First-principles data

r2SCAN+rVV10 gives BaAl2Se4 (P4/nbm) a first-order pressure coefficient of the electronic gap of 11.0 meV/GPa, a calculated dE_g/d ln V of -0.36 eV, a calculated rate of change of the minimum vertical gap with the natural logarithm of volume of -0.05 eV and a B of 32.4 GPa.

r2SCAN predicts that rhombohedral K2Sn2O3 (R-3m) has a first-order pressure coefficient of the electronic gap of -99.3 meV/GPa, a calculated dE_g/d ln V of 3.08 eV, a calculated rate of change of the minimum vertical gap with the natural logarithm of volume of 3.08 eV and a B of 31.1 GPa.

r2SCAN+rVV10 gives GeF4 (I-43m) a first-order pressure coefficient of the electronic gap of -126 meV/GPa, a calculated dE_g/d ln V of 1.83 eV, a calculated rate of change of the minimum vertical gap with the natural logarithm of volume of 1.64 eV and a B of 14.5 GPa.

r2SCAN predicts that bixbyite-type Pr2O3 (remark: 4f levels left out) has a first-order pressure coefficient of the electronic gap of 24.2 meV/GPa, a calculated dE_g/d ln V of -3.11 eV, a calculated rate of change of the minimum vertical gap with the natural logarithm of volume of -3.04 eV and a B of 128 GPa.

r2SCAN+rVV10 gives TaWTeSe3 (Pm) a first-order pressure coefficient of the electronic gap of -25.1 meV/GPa, a calculated dE_g/d ln V of 0.89 eV, a calculated rate of change of the minimum vertical gap with the natural logarithm of volume of 0.82 eV, a d ln μ/d ln V of the magnetic moment μ of 2.09 and a B of 35.5 GPa.

r2SCAN predicts that YAlO3 (R-3c) has a first-order pressure coefficient of the electronic gap of 7.3 meV/GPa, a calculated dE_g/d ln V of -1.54 eV, a calculated rate of change of the minimum vertical gap with the natural logarithm of volume of -1.60 eV and a B of 210 GPa. In the lab, YAlO3 (GdFeO3-type perovskite, Pnma) shows a bulk modulus of 192 GPa (isothermal, from high-pressure compression).

r2SCAN predicts that BaAg2S2 (I4/mmm) has a first-order pressure coefficient of the electronic gap of 33.5 meV/GPa, a calculated dE_g/d ln V of -2.01 eV, a calculated rate of change of the minimum vertical gap with the natural logarithm of volume of -2.46 eV and a B of 59.8 GPa.

r2SCAN gives BiAlO3 (I4/mcm) a first-order pressure coefficient of the electronic gap of 9.3 meV/GPa, a calculated dE_g/d ln V of -1.89 eV, a calculated rate of change of the minimum vertical gap with the natural logarithm of volume of -0.60 eV and a B of 203 GPa.

r2SCAN gives Cu2AlBS4 (I-4) a first-order pressure coefficient of the electronic gap of -11.2 meV/GPa, a calculated dE_g/d ln V of 1.15 eV, a calculated rate of change of the minimum vertical gap with the natural logarithm of volume of 1.15 eV and a B of 103 GPa.

r2SCAN+U gives Ca2CoF6 (P21/c) a first-order pressure coefficient of the electronic gap of -22.5 meV/GPa, a calculated dE_g/d ln V of 0.76 eV, a calculated rate of change of the minimum vertical gap with the natural logarithm of volume of 0.76 eV, a d ln μ/d ln V of the magnetic moment μ of -0.02 and a B of 33.8 GPa.

r2SCAN+rVV10 predicts that MgGa2Te4 (I-4) has a first-order pressure coefficient of the electronic gap of -89.3 meV/GPa, a calculated dE_g/d ln V of 2.83 eV and a B of 31.7 GPa.

r2SCAN+U gives bixbyite-type Fe2O3 a first-order pressure coefficient of the electronic gap of -2.3 meV/GPa, a calculated dE_g/d ln V of 0.47 eV, a calculated rate of change of the minimum vertical gap with the natural logarithm of volume of 0.35 eV, a d ln μ/d ln V of the magnetic moment μ of 0.12 and a B of 202 GPa. Measurements on Fe2O3 (R-3c) find a bulk modulus of 206.6 GPa (adiabatic).

r2SCAN gives KPd2O3 (R-3m) a first-order pressure coefficient of the electronic gap of 16.5 meV/GPa, a calculated dE_g/d ln V of -1.12 eV, a calculated rate of change of the minimum vertical gap with the natural logarithm of volume of -1.27 eV and a B of 67.8 GPa.

r2SCAN+rVV10 predicts that RbZnO (Immm) has a first-order pressure coefficient of the electronic gap of -17.1 meV/GPa, a calculated dE_g/d ln V of 0.52 eV, a calculated rate of change of the minimum vertical gap with the natural logarithm of volume of 0.50 eV and a B of 30.2 GPa.

r2SCAN+rVV10 gives Ca(O2)2 (P2/m) a first-order pressure coefficient of the electronic gap of -30.1 meV/GPa, a calculated dE_g/d ln V of 0.80 eV, a calculated rate of change of the minimum vertical gap with the natural logarithm of volume of 0.28 eV, a d ln μ/d ln V of the magnetic moment μ of 0.23 and a B of 26.6 GPa.

r2SCAN+U predicts that MgNiF4 (Cmmm) has a first-order pressure coefficient of the electronic gap of 10.9 meV/GPa, a calculated dE_g/d ln V of -1.24 eV, a calculated rate of change of the minimum vertical gap with the natural logarithm of volume of -1.25 eV, a d ln μ/d ln V of the magnetic moment μ of -0.01 and a B of 114 GPa.

r2SCAN predicts that K3HoSi2O7 (P63/mcm) (remark: 4f levels left out) has a first-order pressure coefficient of the electronic gap of 27.7 meV/GPa, a calculated dE_g/d ln V of -2.72 eV, a calculated rate of change of the minimum vertical gap with the natural logarithm of volume of -2.72 eV and a B of 98.3 GPa.

r2SCAN+rVV10 predicts that CuSn(NH3)2(OH)6 (P-1) has a first-order pressure coefficient of the electronic gap of 0.6 meV/GPa, a calculated dE_g/d ln V of -0.02 eV, a calculated rate of change of the minimum vertical gap with the natural logarithm of volume of -0.28 eV, a d ln μ/d ln V of the magnetic moment μ of 0.10 and a B of 40.8 GPa.

r2SCAN+rVV10 gives C16H12N2O6Zn (P-1) a first-order pressure coefficient of the electronic gap of 56.8 meV/GPa, a calculated dE_g/d ln V of -1.11 eV, a calculated rate of change of the minimum vertical gap with the natural logarithm of volume of -1.24 eV and a B of 19.5 GPa.

r2SCAN+rVV10 gives KAs2 (C2/m) a first-order pressure coefficient of the electronic gap of 75.4 meV/GPa, a calculated dE_g/d ln V of -1.92 eV, a calculated rate of change of the minimum vertical gap with the natural logarithm of volume of -1.87 eV and a B of 25.4 GPa.

r2SCAN+rVV10 gives K2ThSnTe4 (P2/m) a first-order pressure coefficient of the electronic gap of -113 meV/GPa, a calculated dE_g/d ln V of 3.30 eV, a calculated rate of change of the minimum vertical gap with the natural logarithm of volume of 2.82 eV and a B of 29.1 GPa.

r2SCAN+rVV10 gives HgZnSe2 (I-42d) a first-order pressure coefficient of the electronic gap of 39.8 meV/GPa, a calculated dE_g/d ln V of -2.41 eV, a calculated rate of change of the minimum vertical gap with the natural logarithm of volume of -2.41 eV and a B of 60.5 GPa.

r2SCAN+rVV10 gives La2MgS4 (Pnma) a first-order pressure coefficient of the electronic gap of -11.1 meV/GPa, a calculated dE_g/d ln V of 0.61 eV, a calculated rate of change of the minimum vertical gap with the natural logarithm of volume of 0.67 eV and a B of 55.4 GPa.

r2SCAN+U gives MgNiO2 (P4/mmm) a first-order pressure coefficient of the electronic gap of 7.0 meV/GPa, a calculated dE_g/d ln V of -1.32 eV, a calculated rate of change of the minimum vertical gap with the natural logarithm of volume of -1.40 eV, a d ln μ/d ln V of the magnetic moment μ of 0.11 and a B of 189 GPa.

r2SCAN predicts that CrPTe (P213) has a first-order pressure coefficient of the electronic gap of 29.3 meV/GPa, a calculated dE_g/d ln V of -2.45 eV, a calculated rate of change of the minimum vertical gap with the natural logarithm of volume of -2.55 eV, a d ln μ/d ln V of the magnetic moment μ of 0.55 and a B of 83.6 GPa.

r2SCAN gives YScW2N6 (C2/c) a first-order pressure coefficient of the electronic gap of 19.0 meV/GPa, a calculated dE_g/d ln V of -2.22 eV, a calculated rate of change of the minimum vertical gap with the natural logarithm of volume of -2.15 eV and a B of 117 GPa.

r2SCAN+rVV10 predicts that SrSn3Te4 (Cmmm) has a first-order pressure coefficient of the electronic gap of -66.9 meV/GPa, a calculated dE_g/d ln V of 2.91 eV, a calculated rate of change of the minimum vertical gap with the natural logarithm of volume of 2.66 eV and a B of 43.5 GPa.

r2SCAN+U predicts that Zn2Ni3O8 (C2/m) has a first-order pressure coefficient of the electronic gap of 7.6 meV/GPa, a calculated dE_g/d ln V of -1.28 eV, a calculated rate of change of the minimum vertical gap with the natural logarithm of volume of -1.10 eV and a B of 170 GPa.

r2SCAN+rVV10 gives Ba3AsP (P21/c) a first-order pressure coefficient of the electronic gap of -41.8 meV/GPa, a calculated dE_g/d ln V of 1.23 eV, a calculated rate of change of the minimum vertical gap with the natural logarithm of volume of -0.63 eV and a B of 29.5 GPa.

r2SCAN predicts that Ni2In-type CaH2 has a first-order pressure coefficient of the electronic gap of 6.5 meV/GPa, a calculated dE_g/d ln V of -0.31 eV, a calculated rate of change of the minimum vertical gap with the natural logarithm of volume of 1.23 eV and a B of 47.1 GPa.

r2SCAN+U gives Cs2Fe(SO4)2·6H2O (P21/c) a first-order pressure coefficient of the electronic gap of -36.8 meV/GPa, a calculated dE_g/d ln V of 0.94 eV, a calculated rate of change of the minimum vertical gap with the natural logarithm of volume of 0.94 eV, a d ln μ/d ln V of the magnetic moment μ of 0.00 and a B of 25.5 GPa.

r2SCAN+rVV10 predicts that C11H11N3S2 (P-1) has a first-order pressure coefficient of the electronic gap of -101 meV/GPa, a calculated dE_g/d ln V of 1.21 eV, a calculated rate of change of the minimum vertical gap with the natural logarithm of volume of 1.22 eV and a B of 11.9 GPa.